Computed values

crystal & space group & case & method & remark & binding energy (of the most stable configuration found, positive if they attract) [eV] \\
\hline
Cu & Fm$\bar{3}$m & Ru-S complex formed by replacing two Cu atoms with one Ru and one S, 108-site supercell & RPBE on rescaled r²SCAN geometries & the same calculation in r2SCAN missed its lab check on indium's pairs in Cu and Ag & 0.203 \\